Calculated properties

beta-Ga2O3 (010) (clean surface), surface Ga atom (bonded to 4 O; 0.7 Å below the adsorbate-free surface's top heavy atom) beside reacted H2 (split into H (on Ga) and H (on O)), adsorbed at an areal density of 0.73/nm² | HSE06 ΔSCF on r²SCAN+rVV10 geometries (remark: its lab check passed, but had no case like this; the surface is metastable, as it has a lower form; other products may be lower) | ΔEB(Ga 2p3/2) relative to the substrate line: 0.95 eV